r2SCAN+rVV10 run on AcSbOS2 [P4/nmm, no. 129] finished: energy separation between the two highest valence bands = 0.00 eV
r2SCAN run on CaSc2ZrO6 [R3] finished: energy separation between the two highest valence bands = 0.06 eV
r2SCAN+rVV10 run on Rb2US4 [I4/mmm, no. 139] finished: energy separation between the two highest valence bands = 0.06 eV
r2SCAN+rVV10 run on MgCdSe2 [I-42d] finished: energy separation between the two highest valence bands = 0.00 eV
r2SCAN+rVV10 run on C5H3Cl2HgI2N [C2/c] finished: energy separation between the two highest valence bands = 0.00 eV
r2SCAN+rVV10 run on C22H28MgN2O10 [P-1, no. 2] finished: energy separation between the two highest valence bands = 0.02 eV
r2SCAN+rVV10 run on K2Cu2PdCl6 [C2/m] finished: energy separation between the two highest valence bands = 0.02 eV
r2SCAN run on NaVOF4·H2O [Pna2_1, no. 33] finished: energy separation between the two highest valence bands = 0.00 eV
r2SCAN+rVV10 run on C20H18F8I2N4O2 [P-1, no. 2] finished: energy separation between the two highest valence bands = 0.06 eV
r2SCAN run on K3Sb4O10(BO3) [P-1] finished: energy separation between the two highest valence bands = 0.02 eV
r2SCAN+rVV10 run on C6H6O3 [P-1, no. 2] finished: energy separation between the two highest valence bands = 0.73 eV
r2SCAN run on Ba2Ti6O11N2 [Cm] finished: energy separation between the two highest valence bands = 0.12 eV